Calculated properties

crystal; symmetry; case; method; cell volume per atom [Å3/atom]
YScCTe; P-3m1, No. 164; -; PET-MAD-S 1.6 (machine-learned potential); 20.2
TiW3; C2/m, No. 12; -; EAM (force field); 16.3
ordered AlP0.8Sb0.2; Imm2, No. 44; -; PBEsol; 22.0
In3GaSe2S2; R3m; at 1.5 GPa; r²SCAN+rVV10; 25.4
ordered ZnS0.5Te0.5; P3m1, No. 156; -2.4% (11-20) biaxial strain; PET-OMat-S (machine-learned potential); 24.1
KTlCu2BrCl3; P1, No. 1; -; PBEsol; 26.9
In2Al2N3Sb; C2, No. 5; -; PBEsol; 16.1
Ca4CoCuAg2N2; I4/mmm, No. 139; -; HSE06; 19.0
CuPN2; I-42d; -0.8% biaxial strain in the (110) plane; r²SCAN+D3(BJ); 9.4
TiNbPd2; P4/mmm, No. 123; -; AM05; 15.3
Ga2AlPAs2; P3m1, No. 156; -0.75% (0001) biaxial strain; OFR2; 21.4
Na2CaGeCl6; R3, No. 146; -2.25% (0001) biaxial strain; PBEsol; 24.8
zirconium dialuminide; P6/mmm, No. 191; -3% uniaxial deformation along [1-100]; HSE06; 17.8
In6AsSb5; P3m1, No. 156; -; PET-OMAD-S (machine-learned potential); 33.5
Ti4V; I4/m; -; PBEsol; 15.8
V3P; Pm-3n, No. 223; -; SevenNet-0 (machine-learned potential); 12.5
Hf2Zr2O; P4/mmm, No. 123; -; BEEF-vdW; 18.7
RbMg4P2As; P4/mmm, No. 123; -; r2SCAN; 25.1
Sc4NiCu3; P4/mmm; -; HSE06; 17.0
ordered Ba0.75Sr0.25; P-6m2, No. 187; -; HSE06; 65.3
Na2AlGaSe4; I-4, No. 82; -; r2SCAN; 26.3
TiAg2; Cmmm, No. 65; -; PBEsol; 16.8
Zr2ZnIn; Pmmm, No. 47; -; LAK; 21.4
Mg3Te2Cl2; I2_13, No. 199; -; mBEEF; 25.3